{"formula": "In₃ZnAsSe₄", "sg": "P1, No. 1", "xc": "HSE06 + SOC", "ni(900 K) [cm⁻³]": 1.3e+15}